Calculated properties

Crystal & Symmetry & Method & Lowest ω_opt(Γ) (< 0 if imaginary) [cm-1] \\
\hline
GeO & Pmn21 & r²SCAN+rVV10 & 108.5 \\
Rh1 Ti3 & #221 & PET-OMat-S (machine-learned potential) & 111.7 \\